Simulation summary

GGA-PBE gives In3AlO6 in R3 an electron effective mass of 0.19 m₀.